DFT results

Compound	Space group	System	Theory	Remark	Migration barrier (along [001]) [eV]	Upper bound on the migration barrier (in all three dimensions) [eV]	Energy of the true interstitial above the lowest form, where it takes a host atom's site [eV]	Migration barrier as a true interstitial, never resting on a host atom's site [eV]
hexagonal tantalum(III) nitride (TaN)	P6̄2m, hexagonal	Geᵢ migration	PBEsol on r2SCAN geometries	not checked against measurements	3.89	4.02	2.23	1.79